Computed values

crystal  space group  functional  remark  net spin moment [Bohr magnetons per atom]
AgBiSeCl2  Cmcm, No. 63  r2SCAN+rVV10  -  0.00
LaPt2B2  Fddd, No. 70  r2SCAN  -  0.00
SrNdFeO4  I4mm, No. 107  r2SCAN+U  4f moments left out  0.00
alpha-CaAlF5  C2/c, No. 15  r2SCAN  -  0.00
WReO6  Fm-3m, No. 225  PBE  -  0.00
VSb2  Pnnm  r2SCAN  the magnetic order is undecided  0.91
Li6Ge2C6Te5  R-3m, No. 166  r2SCAN+rVV10  -  0.00
Li2B2O3F2  R32, No. 155  r2SCAN  -  0.00
Gd3Zr2B10  P6/mmm  PBE  -  0.00
LiInS2  Cm, No. 8  r2SCAN  -  0.00
CsNiO2  Cmce, No. 64  r2SCAN+U  -  0.00
CoF3  I41/a  r2SCAN+U  -  0.00
KInBr3  P-3, No. 147  r2SCAN  -  0.00
Sc8Ru4Rh3  Pm-3m, No. 221  r2SCAN  -  0.00
orthorhombic CsH2AsO4  -  r2SCAN+rVV10  -  0.00
PdPtAu  Pmma  r2SCAN  -  0.13
VF3  Pm-3m, No. 221  r2SCAN  -  0.50
Ta5B4C  Pmmn, No. 59  PBE  -  0.00
fluorite ThO2  -  r2SCAN+U  -  0.00
MnCuP  P4/nmm, No. 129  HSE06+D3  -  0.00
Ta3Re2GeSi2  Cmcm, No. 63  r2SCAN  -  0.00
Y4MgH6  I4/mmm, No. 139  r2SCAN  -  0.00
K3O(NO2)  Pmm2  r2SCAN+rVV10  -  0.00
LiBeB3N4  P-6m2, No. 187  r2SCANh  -  0.00